Simulation summary

We ran revPBE on tetragonal Ba2InNbO6 (barium indium niobate) (space group P4/mmm) (remark: doubtful: the gap is so narrow that the bands may be inverted) and found that its hole conductivity effective mass (directional harmonic mean) is 0.641 m₀.

When trigonal Cd2HgZnS4 (space group P3m1) (-2% [11-20] uniaxial strain) is calculated with DFT-PBEsol, the V/N is 23.4 A^3/atom.

We ran DFT-r2SCAN on tetragonal BaN2 (barium pernitride) (space group I4/mmm) (remark: without LO-TO splitting) and found that its maximum zone-center phonon frequency (no LO-TO splitting) is 1606 cm⁻¹.

We ran PET-MAD-S 1.6 (machine-learned potential) on LaLuAl2O6 (space group R32) (-2.4% biaxial strain in the (0001) plane) and found that its V/N is 10.0 A^3/atom.